First-principles data

According to r²SCAN, platinum(IV) fluoride (Fdd2) (calculated at 300 K) has a median phonon MFP for thermal transport of 27 nm, a median heat-carrier speed of 1.7 km s⁻¹ and a median relaxation time of heat-carrying phonons of 14 ps.